{"compound": "In2PAs on AlGa3AsSb3 at +0% strain, cation first", "method": "Our DFT code (r2SCAN)", "remark": "positive if it keeps its carrier in the second material", "offset between the valence band maxima [eV]": 0.491, "CBO [eV]": -0.112}
{"compound": "anion-first MgCdSeTe/In2AsSb interface with In2AsSb under +0% strain", "method": "Our DFT code (PBE)", "remark": "positive if it keeps its carrier in the second material", "offset between the valence band maxima [eV]": 0.617, "CBO [eV]": 1.11}
{"compound": "In4PAs3 on AlGa3Sb4 at −1% strain, cation first", "method": "Our DFT code (LDA)", "remark": "positive if it keeps its carrier in the second material", "offset between the valence band maxima [eV]": 0.500, "CBO [eV]": -0.891}
{"compound": "In4PAs3/InAs heterostructure with a cation-first interface and +0.5% strain in InAs", "method": "Our DFT code (LDA)", "remark": "positive if it keeps its carrier in the second material", "offset between the valence band maxima [eV]": 0.0372, "CBO [eV]": 0.132}
{"compound": "anion-first InP/InAs interface with InAs under −2.2% strain", "method": "Our DFT code (r2SCAN)", "remark": "positive if it keeps its carrier in the second material", "offset between the valence band maxima [eV]": 0.338, "CBO [eV]": 0.570}
{"compound": "MgZnCd2Se4/GaInAs2 heterostructure with a cation-first interface and +1.1% strain in GaInAs2", "method": "VASP (PBE)", "remark": "positive if it keeps its carrier in the second material", "offset between the valence band maxima [eV]": 1.29}
{"compound": "Mg2Cd2Se3Te on In2PAs at +0.5% strain, cation first, with P–Zn pairs", "method": "VASP (PBE)", "remark": "positive if it keeps its carrier in the second material", "offset between the valence band maxima [eV]": 0.873, "CBO [eV]": 0.265}
{"compound": "In4P3As on Ga3InAs4 at +0.5% strain, cation first, with Se–Zn pairs", "method": "HSE06 with PBE spin-orbit shift and PBE potential alignment", "remark": "positive if it keeps its carrier in the second material", "offset between the valence band maxima [eV]": -0.382, "CBO [eV]": 0.713}
{"compound": "cation-first AlInP2/Ga3InAs4 heterojunction with Si–Si pairs at +0.25% substrate strain", "method": "VASP (LAK)", "remark": "positive if it keeps its carrier in the second material", "offset between the valence band maxima [eV]": 1.07, "CBO [eV]": 0.112}
{"compound": "GaInP2/Ga4PAs3 heterostructure with a cation-first interface and +0% strain in Ga4PAs3", "method": "Our DFT code (r2SCAN)", "remark": "positive if it keeps its carrier in the second material", "offset between the valence band maxima [eV]": 0.169, "CBO [eV]": 0.0365}
{"compound": "CdS/Ga3InAs4 heterostructure with a cation-first interface and +0.8% strain in Ga3InAs4", "method": "VASP (LAK)", "remark": "positive if it keeps its carrier in the second material", "offset between the valence band maxima [eV]": 1.66, "CBO [eV]": -0.543}
{"compound": "AlInAs2/AlGa3Sb4 heterostructure with a cation-first interface and +0% strain in AlGa3Sb4", "method": "Our DFT code (LDA)", "remark": "positive if it keeps its carrier in the second material", "offset between the valence band maxima [eV]": 0.418, "CBO [eV]": -0.375}
{"compound": "InSb/AlGaSb2 heterostructure with a cation-first interface and −1% strain in AlGaSb2", "method": "Our DFT code (LDA)", "remark": "positive if it keeps its carrier in the second material", "offset between the valence band maxima [eV]": -0.508, "CBO [eV]": -0.431}
{"compound": "AlGaAs2 on GaAs at −0.5% strain, cation first", "method": "Our DFT code (LDA)", "remark": "positive if it keeps its carrier in the second material", "offset between the valence band maxima [eV]": 0.266, "CBO [eV]": 0.377}
{"compound": "CdS/GaAs heterostructure with a cation-first interface and +0% strain in GaAs", "method": "Our DFT code (r2SCAN)", "remark": "positive if it keeps its carrier in the second material", "offset between the valence band maxima [eV]": 1.48, "CBO [eV]": -0.819}
{"compound": "In4P3As on GaInAs2 at +0.5% strain, cation first", "method": "VASP (PBE)", "remark": "positive if it keeps its carrier in the second material", "offset between the valence band maxima [eV]": 0.301, "CBO [eV]": 0.290}
{"compound": "GaIn3P2As2 on AlGa3As2Sb2 at −0.9% strain, cation first", "method": "VASP (PBE)", "remark": "positive if it keeps its carrier in the second material", "offset between the valence band maxima [eV]": 0.432, "CBO [eV]": -0.208}
{"compound": "anion-first In4AsSb3/AlGa3Sb4 interface with AlGa3Sb4 under +0.6% strain", "method": "VASP (PBE)", "remark": "positive if it keeps its carrier in the second material", "offset between the valence band maxima [eV]": -0.176, "CBO [eV]": -0.528}
{"compound": "AlIn3As2Sb2/InAs heterostructure with a cation-first interface and +0.25% strain in InAs", "method": "VASP (PBE)", "remark": "positive if it keeps its carrier in the second material", "offset between the valence band maxima [eV]": -0.229, "CBO [eV]": 0.569}
{"compound": "MgCdSe2 on Ga3InAs4 at +0.8% strain, cation first", "method": "VASP (LAK)", "remark": "positive if it keeps its carrier in the second material", "offset between the valence band maxima [eV]": 1.64, "CBO [eV]": -0.136}
{"compound": "AlAs/GaAs heterostructure with a cation-first interface and −2.5% strain in GaAs", "method": "VASP (PBE)", "remark": "positive if it keeps its carrier in the second material", "offset between the valence band maxima [eV]": 0.499, "CBO [eV]": 0.127}
{"compound": "Si3Ge/GaAs heterostructure with a cation-first interface and +1% strain in GaAs", "method": "VASP (PBE)", "remark": "positive if it keeps its carrier in the second material", "offset between the valence band maxima [eV]": -0.417, "CBO [eV]": 0.129}
{"compound": "MgCdSe2 on In2PAs at +0.8% strain, cation first", "method": "HSE06 with PBE spin-orbit shift and PBE potential alignment", "remark": "positive if it keeps its carrier in the second material", "offset between the valence band maxima [eV]": 1.48, "CBO [eV]": 0.140}
{"compound": "Ga2In2P3As/GaAs heterostructure with a cation-first interface and −1% strain in GaAs", "method": "HSE06 with PBE spin-orbit shift and PBE potential alignment", "remark": "positive if it keeps its carrier in the second material", "offset between the valence band maxima [eV]": 0.215, "CBO [eV]": -0.0403}